Simulation summary

C14H14Cu2I2N4 (C2/c) by r2SCAN+rVV10 => electron density-of-states effective mass 10 m_0, electron effective density of states (Nc) at 300 K 8e+20 cm⁻³, splitting between the lowest and second-lowest conduction bands 0.00 eV, density of states effective mass of holes 22 m_0, Nv at 300 K 2.5e+21 cm⁻³, energy separation ΔE to the next valence band 0.00 eV
GaCa4Sb (Pnma) by r2SCAN => electron density-of-states effective mass 0.57 m_0, electron effective density of states (Nc) at 300 K 1.1e+19 cm⁻³, splitting between the lowest and second-lowest conduction bands 0.00 eV, hole effective mass 0.54 m_0, density of states effective mass of holes 3.8 m_0, Nv at 300 K 1.8e+20 cm⁻³
Rb2NbF6 (P-3m1) by r2SCAN => electron density-of-states effective mass 27 m_0, electron effective density of states (Nc) at 300 K 3.5e+21 cm⁻³, energy separation to the next conduction band of the same spin 0.00 eV, density of states effective mass of holes 25 m_0, Nv at 300 K 3.1e+21 cm⁻³
MgCa3O4 (P4/mmm) by r2SCAN => electron density-of-states effective mass 1.1 m_0, electron effective density of states (Nc) at 300 K 2.8e+19 cm⁻³, splitting between the lowest and second-lowest conduction bands 0.35 eV, hole effective mass 1.6 m_0, density of states effective mass of holes 3.2 m_0, Nv at 300 K 1.4e+20 cm⁻³